Simulation summary

| Formula | Symmetry | System | Theory | Remark | Result |
|---|---|---|---|---|---|
| MoReP₂Br₂ | P6̄m2, no. 187 | - | PBE+D3(BJ) | - | unit-cell parameter a 3.204 Å; c lattice constant 12.08 Å; density 7.790 g/cc; average nearest-neighbour interatomic distance 2.516 Å |
| Zr6CB5 | C2/m | - | DFT (PBEsol) | - | density of states within about 0.4 eV of the Fermi energy 0.486 states/eV per atom |
| Sn₆O | P3̄1m, no. 162 | - | WC | - | atomic volume 24.3 Å^3/atom |
| Ti₅CN₄ | I4/m, no. 87 | biaxially strained by +1.6% in the (001) plane | r2SCAN meta-GGA | - | density of states within about 0.2 eV of the Fermi energy 0.391 states/eV per atom; strain energy Es 8.503 meV/atom; mean in-plane normal stress in the tension-positive convention 9.045 GPa |
| NbAg | R3̄m, no. 166 | - | LDA (VWN) | - | calculated electronic band gap 0.00 eV |
| BaMn₂Bi₂ | I4/mmm, no. 139 | biaxially strained by +1.2% in the (100) plane | DFT-LDA | doubtful: the gap is so narrow that the bands may be crossed or inverted | calculated minimum vertical band gap 0.238 eV |
| NbV₄C₃ | P6₃/mmc, no. 194 | at 5 gigapascals | r2SCAN meta-GGA | - | density of states within about 0.4 eV of the Fermi energy 0.591 states/eV per atom |
| nickel germanide | F4̄3m, no. 216 | - | DFT (PBE) | doubtful: it includes the strain energy of another functional's geometry | E_form 0.28 eV atom⁻¹ |
| KLaInTaO₆ | P4mm, no. 99 | - | HSEsol | - | calculated minimum vertical band gap 3.659 eV |
| CuGaSSe | P3m1, no. 156 | +1.5% uniaxial strain parallel to [0001] | PBE+D3(BJ) | - | density of states within about 0.2 eV of the Fermi energy 0.238 states/eV per atom; average electron speed at the Fermi level 2.310 10⁵ m/s |
| ordered LaCl₁.₅Br₁.₅ | P6̄, no. 174 | - | WC | - | atomic volume 27.9 Å^3/atom |
| In3GaSb4 | P-43m | - | DFT-LDA | doubtful | lowest ω_opt(Γ) (< 0 if imaginary) 41.15 1/cm |
| ordered InCl₀.₅Br₀.₅ | P4/mmm, no. 123 | - | PET-MAD-S 1.6 (machine-learned potential) | without LO-TO splitting | highest optical phonon frequency at Γ 129 1/cm |
| FeCo₆ | R3̄m, no. 166 | biaxially strained by +0.75% in the (0001) plane | DFT (PBEsol) | - | strain component in the direction normal to (0001) -0.417 % |
| HfNbN₂ | Cm, no. 8 | biaxially strained by +2% in the (001) plane | PET-MAD-S 1.6 (machine-learned potential) | - | strain energy Es 13.46 meV/atom; mean in-plane normal stress in the tension-positive convention 9.108 GPa |
| InGaAlN₃ | P3m1, no. 156 | - | PBE+D3(BJ) | - | electron effective mass m* 0.15 m0 |